Simulation summary

Calculations on orthorhombic Ga2Al3P3As2 (Imm2, orthorhombic) (at 1 GPa) with GGA-PBEsol yield a V/N of 21.0 Å^3/atom.

Calculations on monoclinic TlCu3O2 (P2, monoclinic) (at 20 GPa) with GGA-PBEsol yield a V/N of 11.6 Å^3/atom.

With GGA-PBEsol, we obtain for monoclinic In2Ga2PSb3 (Cm, monoclinic) a V/N of 29.1 Å^3/atom.

With GGA-PBEsol, we obtain for AgTaW2Mo4 (P4/mmm) a V/N of 15.9 Å^3/atom.

Calculations on trigonal Cs2KI3 (P-3m1, trigonal) with MS0 yield a V/N of 54.6 Å^3/atom.

With GGA-PBEsol, we obtain for TaNbP2 (Pmm2) (-0.75% biaxial strain in the (010) plane) a V/N of 15.4 Å^3/atom.

With MACE-MPA-0 (machine-learned potential), we obtain for orthorhombic ZrTaIrSi2 (F222, orthorhombic) a V/N of 16.7 Å^3/atom.

With GGA-PBEsol, we obtain for rhombohedral InAl4N5 (R-3m, rhombohedral) (-0.8% biaxial strain in the (0001) plane) a V/N of 9.0 Å^3/atom.